DFT results

We ran PBE on β-GaInO3 and found that its unit cell dimension a is 13.20 Å, its cell parameter along the b axis is 3.265 Å, its c is 6.087 Å, its calculated density is 6.014 g/cc, its mean nearest-neighbour (NN) spacing is 1.923 Å and its β (conventional cell) is 101.8 °.
We ran HSEsol on the (100) surface of AlB2N3 in Imm2 (8.2 Å film) and found that its calculated VBM–CBM gap is 3.73 eV.
We ran HSE06@PBE on a (010) slab of ordered Sn0.4Ge0.6S0.4Te0.6 in Cm (thickness t = 4.1 Å) and found that its calculated smallest valence-to-conduction band gap at the same k-point is 1.417 eV.
When La3ScO6 in Amm2 is calculated with r²SCAN, the unit cell dimension a is 3.921 Å, the cell parameter along the b axis is 9.425 Å and the c is 8.493 Å.
We ran LDA on a (100) slab of NiCo2Si6 in I4/mmm (thickness t = 7.5 Å) and found that its N(E) within ~0.2 eV of EF is 0.555 states/eV per atom.
We ran rev-vdW-DF2 on a sheet of rhombohedral graphite (C) in R-3m (2 layers) and found that its mean nearest-neighbour (NN) spacing is 1.423 Å, its separation of the outermost nuclei along the surface normal is 3.341 Å and its average spacing between neighboring layers is 3.341 Å.
When B substituting for Si (site 1 of 3) in SiGe in P3m1 (1 in 12) is calculated with PBE, the calculated widest band gap in the vicinity of the Fermi level is 0.528 eV and the calculated gap between the highest occupied and lowest unoccupied levels is 0.000 eV. Experimentally, Si0.5Ge0.5 (alloy, amorphous) has an optical gap of 1.43 eV (film, hydrogenated a-Si,Ge:H, about 50 at.% Ge, magnetron sputtered, Tauc plot).
When FeSnAs in Pmn21 is calculated with revPBE, the N(E) within ~0.2 eV of EF is 0.866 states/eV per atom.
When a (110) slab of CdNiCoGe in P4mm (thickness t = 8.0 Å) is calculated with LDA, the calculated VBM–CBM gap is 0.00 eV.
We ran SCAN on platinum digermanide in Pnnm and found that its N(E) within ~0.4 eV of EF is 0.345 states/eV per atom.
We ran AM05 on V_Mo^{0} (site 2 of 2) in molybdenum mononitride in P63/mmc (supercell of 32 atoms) and found that its N(E) within ~0.4 eV of EF is 0.410 states/eV per atom.
We ran r²SCAN on a (001) slab of β-manganese monoboride (thickness t = 6.1 Å) (remark: doubtful: it includes the strain energy of another functional's geometry) and found that its surface energy γ is 3.44 J m-2.
We ran PBEsol on H_i^{0} in ilmenite-type manganese metagermanate in R-3 (40 atoms per supercell, pure elements as reference) and found that its formation energy E_f is 1.85 eV.
When N substituting for O (next to 1 Cr and 2 Nb) in CrNbO4 in I-4m2 (25% N) is calculated with r²SCAN (remark: doubtful), the N(E) within ~0.4 eV of EF is 0.165 states/eV per atom.
When Bi_Ta (3-fold site) in TiTaN2 in P-6 (x_Bi = 11.1%) is calculated with LAK, the N(E) within ~0.4 eV of EF is 0.311 states/eV per atom.
When YB2C2 in P4/mbm is calculated with PET-MAD-S 1.6 (machine-learned potential), the mean atomic volume is 10.4 Å^3/atom.